Simulation summary

With binary-encounter-Bethe (BEB) theory on Hartree-Fock orbitals with an ωB97M-V threshold, we obtain for gaseous SeO2F (name: fluorodioxoselenium) (remark: not checked against measurements; its ionization threshold is unsure) a total electron-impact ionization cross section at 12 eV of 0.00139 Å², a total electron-impact ionization cross section at 15 eV of 0.180 Å², a total electron-impact ionization cross section at 20 eV of 0.962 Å², a total electron-impact ionization cross section at 30 eV of 2.86 Å², a total electron-impact ionization cross section at 50 eV of 4.93 Å² and a total electron-impact ionization cross section at 70 eV of 5.75 Å².
With DFT (r2SCAN), we obtain for an O atom (neighbours Ga at 1.88 Å (which has 4 O), Ga at 1.92 Å (5 O), Zn at 1.93 Å (5 O); 2.4 Å from the defect) at interstitial H (charge -1; as H on metal; nearest metals Ga at 1.7 Å, Ga at 2.0 Å, Ga at 2.5 Å, Zn at 2.9 Å and Ga at 3.1 Å) in amorphous gallium zinc oxide with an atomic Ga:Zn ratio of 5:1 (remark: such values missed their lab check; a learned potential made the glass; usually not the lowest form at this charge) a ¹⁷O quadrupole coupling constant (C_Q) of 4.78 MHz and a quadrupole asymmetry parameter η of 0.04.
With ωB97X-D3(BJ), we obtain for gaseous CClI3⁺ (doublet, rearranged, cation of: chlorotriiodomethane) a net Hirshfeld charge on the C atom of -0.08 e, a net Hirshfeld charge on the Cl atom of 0.09 e, a Hirshfeld q_min(I) of 0.19 e, a most positive iodine Hirshfeld atomic charge of 0.40 e, a Hirshfeld spin on C of 0.03 and a Hirshfeld spin on Cl of 0.00.
Calculations on the C–N complex (C_Si–N_Si) in Si-I (charge 0, spin 1/2, about C3v symmetry, nucleus: Si with 4 Si at 2.35 to 2.38 Å, 3.38 Å from the atom with the most spin, mean of 3 alike) with r²SCAN on HSE06 geometries (remark: sensitive to the k-mesh; rough, as it's sensitive to the k-mesh; the isotropic part lacks core polarization) yield an isotropic hyperfine interaction with the ²⁹Si nucleus of -33.6 MHz and an axial spin-dipolar term b of the ²⁹Si A-tensor (A∥ = a_iso + 2b) of -6.83 MHz.
Calculations on MoO2Cl2 adsorbed on a full inhibitor layer of trichloro(propyl)silane (bound by Si(nPr)Cl3 + H* → SiC3H7Cl2* + HCl; 2.7 per nm²), less one molecule per cell, on a-Al₂O₃ with a surface OH coverage of 7.2 per nm² (1.11 nm² cell) with transition-state theory on HSE06-D3(BJ)//r²SCAN+rVV10 (remark: not checked against measurements; one patch of a glass that a learned potential made; the slab has a lower form; with estimated vibrations) yield a molecular desorption activation energy from the local Arrhenius slope at 400 °C of 1.28 eV, a log10 of the first-order rate constant for molecular desorption in s⁻¹ at 250 °C of 6.0, a log10 of the first-order rate constant for molecular desorption in s⁻¹ at 400 °C of 8.7 and a log10 of the first-order rate constant for molecular desorption in s⁻¹ at 550 °C of 10.5.
With r²SCAN on HSE06 geometries, we obtain for a Fe atom occupying a Si lattice site in low quartz (O₂Si) (charge -2, spin 2, about C2 symmetry, nucleus: O with 1 Si at 1.55 Å and 1 Fe at 1.95 Å, 1.95 Å from the atom with the most spin, mean of 2 alike) (remark: in a test radical the isotropic part was over 25% off the all-electron value) a ¹⁷O Fermi contact term of -11.9 MHz and a ¹⁷O dipolar hyperfine coupling T (A∥ = a_iso + 2T) of -1.32 MHz.
Calculations on gaseous AlCp (name: (cyclopentadienyl)aluminium) with ωB97M-V without VV10//ωB97X-D3(BJ) (remark: not checked against measurements) yield a static isotropic electronic polarizability α_iso of 13.5 Å^3.
Calculations on the gas-phase dissociative electron attachment e⁻ + SiCl2(NMe2) → SiCl(NMe2) + Cl⁻ with PBE0-D3(BJ)//ωB97X-D3(BJ) (remark: not checked against measurements) yield a 0 K thermochemical threshold energy of -0.69 eV.